{"compound": "VLiN2", "space_group": "I-42d, No. 122", "method": "RPA@r2SCAN", "E_form [eV per atom]": -0.73}